Simulation summary

When interstitial-type O defect near the boundary of non-crystalline HfO2 on non-crystalline In3GaZn2O8 (interface 1, depth 2.8 Å into a-HfO2, CN(Hf) = 3 and CN(O) = 1 for charge +2, CN(Hf) = 3 for charge -2) is calculated with HSE06 (remark: one site in one model; one charge is only metastable; the glass itself may hold the carrier; the defect moves or rebonds away from this site; a charge may be bound only by the small cell; this method missed its lab check; includes rebonding), the E − E_V of amorphous In3GaZn2O8 for the vertical +1 → 0 transition is 1.15 eV, the relaxation energy after the vertical transition from charge +1 to 0 is 1.51 eV and the 1D configuration coordinate offset ΔQ, charge states +1/0 is 5.3 amu^½ Å. When interstitial H near the interface of amorphous Al2O3 on amorphous In3GaZn2O8 (0.2 Å into the amorphous Al2O3 from interface 2, bonded to 1 O at charge +1, bonded to 1 Ga at charge -1) is calculated with HSE06 (remark: one site in one model; a metastable level; the H stays a proton, with its electrons on the stack's own atoms; this method missed its lab check; includes rebonding), the E − E_V of amorphous In3GaZn2O8 for the vertical -1 → 0 transition is 0.05 eV, the relaxation energy after the vertical transition from charge -1 to 0 is 2.22 eV and the 1D configuration coordinate offset ΔQ, charge states 0/-1 is 4.2 amu^½ Å.